Calculated properties

ZrSnSi2O8 (I-4, No. 82), biaxial ε_∥ = -1.5%, (001) plane
functional: SevenNet-0 (machine-learned potential)
atomic volume: 10.0 Å3/atom

Al-Co-Sn compound Al2CoSn (P6_3/mmc, No. 194), using the Mg2CoSn cell parameters
functional: MS-PBEl
theoretical band gap: 0.00 eV

Al2CuGeO5 (P3m1)
functional: rev-vdW-DF2
remark: doubtful: the cells may be in different spin or electronic states, so their differences needn't come from the stated change
DOS within ~0.2 eV of E_F: 0.430 states/eV per atom

LuAgSSe (C2/m, No. 12)
functional: PET-OMat-S+D3(BJ) (machine-learned potential)
atomic volume: 23.1 Å3/atom

zirconium tantalum sulfide (Zr2TaS6) (C2/m, No. 12)
functional: r2SCAN+rVV10
length of lattice vector a: 13.32 Å
cell length b: 3.552 Å
c-axis length: 8.529 Å
crystallographic density D_x: 4.755 g/cm3
average nearest-neighbor distance ⟨d_NN⟩: 2.503 Å
interaxial angle β in the conventional cell: 105.9 deg

In5GeS4 (I4/m, No. 87)
functional: PBEsol
R at 589 nm: 43.61 %
n at 589 nm: 2.864
imaginary refractive index (589 nm): 2.320
n at 193 nm: 1.122
imaginary refractive index (193 nm): 2.007

C3Se8 (P-1, No. 2), P = 2 GPa
functional: HSE06+D3(BJ)
theoretical band gap: 1.57 eV

gadolinium telluride (GdTe2) (P4/nmm, No. 129), uniaxial strain ∥ [001]: +2%
functional: WC
remark: doubtful
DOS within ~0.2 eV of E_F: 0.909 states/eV per atom